compound  symmetry  case  method  result
W7Ni6  R-3m  (10-11) facet, t_film = 8.1 Å  MEAM (force field)  γ_surf 3.20 J/m²
Ti4CO5  P-1  neutral v_O defect (site 3 of 3), vs. pure elements, 30 atoms/cell  SevenNet-l3i5 (machine-learned potential)  formation enthalpy 5.06 eV